Computed values

Crystal, Space group, System, Functional, Remark, Energy of substitution [eV]
CsRbAuP, P2₁/m, "K substitutional on Rb, 1 in 8", GGA-PBEsol, -, -0.01
WB, "C2/c, monoclinic", "Ir_W, 1 out of 14", r²SCAN, -, 1.45
Cr3AgO8, "P-1, triclinic", "Mo_Cr (6-fold site), 1 out of 9", mBEEF, doubtful: it includes the strain energy of another functional's geometry, 0.66
stannite Cu2ZnSiSe4, -, "Ga_Zn, 1 out of 4", MACE-MPA-0 (machine-learned potential), -, 0.53
Ti2TeSe6, -, "Sb_Te in a sheet, 1 out of 5", r²SCAN+D3(BJ), doubtful: it includes the strain energy of another functional's geometry, -0.63
Y8GeTe3Se3, R-3m, "I substituting for Te, 1 in 6", GGA-PBEsol, -, 0.85
stannite Cu2CdGeSe4, I-42m, "P substituting for Se, 1 in 16", r²SCAN, -, 0.90
Ti2PdZn, "F-43m, cubic", "In_Zn, 1 out of 8", GGA-PBEsol, -, 0.03
GaS, R-3m, "Ni substituting for S, 1 in 14", r²SCAN+rVV10, -, 3.52
AgCuAu2Sn2, "C2/m, monoclinic", "Pd_Ag, 1 out of 6", GGA-PBEsol, -, -0.74
HfZr4MoN6, P3m1, "O substituting for N (site 4 of 6), 1 in 24", r²SCAN, -, -1.68
Ti5Ga2Sn, Fmmm, "In substituting for Sn, 1 in 4", r²SCAN, -, 0.83
YbAu2, "I4/mmm, tetragonal", "Ta_Yb, 1 out of 9", r²SCAN, doubtful, 2.51
Hf2Ir2Co2InGa, P-4m2, "Tl substituting for In, 1 in 4", r²SCAN, -, 1.32
Ba2Au3CuAs4, "C222, orthorhombic", "Ge_As (site 3 of 3), 1 out of 12", GGA-PBEsol, -, 0.24
V4InC2Sb, "P-6m2, hexagonal", "Hg_In, 1 out of 4", HSE06, -, 0.27
Y2Pt9Sb, "P4/mmm, tetragonal", "Zr_Y, 1 out of 4", TM, doubtful: it includes the strain energy of another functional's geometry, -0.38
TiSn2PtSe8, "P3m1, trigonal", "In_Sn (site 1 of 2), 1 out of 6", r²SCAN, doubtful: it includes the strain energy of another functional's geometry, 0.25
NbPt9Zn2, "P4/mmm, tetragonal", "Li_Zn, 1 out of 4", r²SCAN, -, -0.10
A15 V3Au, -, "Al_V, 1 out of 24", MACE-MPA-0 (machine-learned potential), -, -0.29
TiRuSi, "Pnma, orthorhombic", "Nb_Ti, 1 out of 8", r²SCAN, -, 0.51
Ti6PdSn, Pm-3, "Zr substituting for Ti, 1 in 24", HSE06, doubtful: it includes the strain energy of another functional's geometry, 0.18
CsCl-type RhIn, "Pm-3m, cubic", "Mn_Rh, 1 out of 16", GGA-PBEsol, -, 1.70
fluorite-type Sn₂Pt, -, "substitutional Re impurity at the Sn site, 1 in 16", r²SCAN, doubtful, 2.78
WSTe, "P-6m2, hexagonal", "Cl_Te, 1 out of 8", LDA, doubtful: it includes the strain energy of another functional's geometry, -0.87
CoPt5, P-62m, "Al substituting for Pt (next to 2 Co and 10 Pt), 1 in 30", SevenNet-l3i5 (machine-learned potential), -, -2.54
Ga2S2Te, "I41md, tetragonal", "As_Te, 1 out of 6", r²SCAN+rVV10, -, 1.32
CsMg2Cd2As3, "Pmmm, orthorhombic", "Ga_Cd, 1 out of 8", r²SCAN, doubtful, 0.59
Ag5In, R3m, "Mg substituting for In, 1 in 4", OFR2, doubtful: it includes the strain energy of another functional's geometry, -0.62
Pd6Al5, "C2/m, monoclinic", "Cu_Pd (13-fold site), 1 out of 18", r²SCAN+SOC, doubtful: it includes the strain energy of another functional's geometry, 1.19
Rb2LiCdF6, "Fm-3m, cubic", "Na_Li, 1 out of 4", BEEF-vdW, doubtful: it includes the strain energy of another functional's geometry, 0.25
Ba3SmInS6, R-3c, "Hg substituting for In, 1 in 4", MACE-MPA-0 (machine-learned potential), -, 1.71